Simulation summary

RhNi3 in P63/mmc, (0001) surface, 6.1 Å film by r2SCAN => net spin moment 0.88 μB/atom